Task: estimate the r2SCAN on HSE06 geometries result for As on Si's site in α-quartz SiO2 (space group P3221) (charge 0, spin 1/2, about C2 symmetry, nucleus: O with 1 Si at 1.62 Å and 1 As at 1.82 Å, 1.82 Å from the atom with the most spin, mean of 2 alike) (remark: this charge is never the stable one).
Answer: quadrupole coupling eQVzz/h of ¹⁷O -5.82 MHz and net spin on the atom (in its Voronoi cell) 0.231 electrons

Task: estimate the r2SCAN on HSE06 geometries result for Ni_Hf in baddeleyite-type hafnium oxide (charge +1, spin 1/2, about C1 symmetry, nucleus: O with 3 Hf at 2.03 to 2.16 Å, 3.01 Å from the atom with the most spin) (remark: a lower, rearranged state exists; the ground state is unsure).
Answer: quadrupole coupling eQVzz/h of ¹⁷O -1.06 MHz and net spin on the atom (in its Voronoi cell) 0.026 electrons

Task: estimate the r2SCAN on HSE06 geometries result for a nearest-neighbor O_i–C_Al pair in sapphire (alumina) (charge 0, spin 1/2, about C1 symmetry, nucleus: O with 1 C at 1.20 Å, part of the defect, 1.84 Å from the atom with the most spin) (remark: this charge is never the stable one).
Answer: quadrupole coupling eQVzz/h of ¹⁷O 8.17 MHz and net spin on the atom (in its Voronoi cell) 0.244 electrons